DFT results

an isolated pair of neutral Xe and Lu atoms, lowest electronic state found, classical scattering by the repulsive part of the potential, by centre-of-mass energy; scalar-relativistic CCSD(T) (remark: not checked against measurements; less sure, as one determinant describes the pair poorly); momentum-transfer cross section at 100 eV 6.05 Å²; momentum-transfer cross section at 300 eV 3.75 Å²
single gas-phase pair of neutral Mn and Zr atoms, lowest electronic state found, classical scattering by the repulsive part of the potential, by centre-of-mass energy; scalar-relativistic PBE0 (remark: not checked against measurements); momentum-transfer cross section at 100 eV 3.53 Å²; momentum-transfer cross section at 300 eV 2.32 Å²; momentum-transfer cross section at 1000 eV 1.33 Å²; momentum-transfer cross section at 3000 eV 0.685 Å²
an isolated pair of neutral P and Rh atoms, lowest electronic state found, classical scattering by the repulsive part of the potential, by centre-of-mass energy; scalar-relativistic r2SCAN (remark: not checked against measurements); momentum-transfer cross section at 100 eV 3.59 Å²; momentum-transfer cross section at 300 eV 2.29 Å²; momentum-transfer cross section at 1000 eV 1.18 Å²; momentum-transfer cross section at 3000 eV 0.568 Å²
an isolated pair of neutral He and Ti atoms, lowest electronic state found, classical scattering by the repulsive part of the potential, by centre-of-mass energy; scalar-relativistic ωB97M-V (remark: not checked against measurements); momentum-transfer cross section at 100 eV 1.24 Å²; momentum-transfer cross section at 300 eV 0.575 Å²; momentum-transfer cross section at 1000 eV 0.215 Å²; momentum-transfer cross section at 3000 eV 0.0674 Å²
an isolated pair of neutral Sn and Hg atoms, lowest electronic state found, classical scattering by the repulsive part of the potential, by centre-of-mass energy; scalar-relativistic MP2 (remark: not checked against measurements); momentum-transfer cross section at 100 eV 5.85 Å²; momentum-transfer cross section at 300 eV 3.88 Å²
an isolated pair of neutral K and Ca atoms, lowest electronic state found, classical scattering by the repulsive part of the potential, by centre-of-mass energy; scalar-relativistic LDA (remark: not checked against measurements); momentum-transfer cross section at 100 eV 3.66 Å²; momentum-transfer cross section at 300 eV 2.02 Å²; momentum-transfer cross section at 1000 eV 0.943 Å²; momentum-transfer cross section at 3000 eV 0.415 Å²
an isolated pair of neutral B and Kr atoms, lowest electronic state found, classical scattering by the repulsive part of the potential, by centre-of-mass energy; scalar-relativistic CCSD(T) (remark: not checked against measurements); momentum-transfer cross section at 100 eV 2.53 Å²; momentum-transfer cross section at 300 eV 1.32 Å²; momentum-transfer cross section at 1000 eV 0.569 Å²; momentum-transfer cross section at 3000 eV 0.229 Å²
single gas-phase pair of neutral O and Mg atoms, lowest electronic state found, classical scattering by the repulsive part of the potential, by centre-of-mass energy; scalar-relativistic PBE0 (remark: not checked against measurements); momentum-transfer cross section at 100 eV 1.85 Å²; momentum-transfer cross section at 300 eV 0.925 Å²; momentum-transfer cross section at 1000 eV 0.401 Å²; momentum-transfer cross section at 3000 eV 0.152 Å²